Within RPBE at r2SCAN's lattice, the S-C pair (S_C–C_i) in 4H-silicon carbide (polytype 4H, defect charge +1, local symmetry C1) is found to have a C–C bond length at the defect of 1.419 Å.